Formula & Symmetry & Case & Functional & Result \\
\hline
Y₅AgSeS₃ & Cm, monoclinic & - & PET-MAD-S 1.6 (machine-learned potential) & formation energy -1.8 eV/atom \\
IrCu & - & (100) film, about 11 Å thick ({111} on the underlying cubic axes) & PBEsol & work function 5.3 eV \\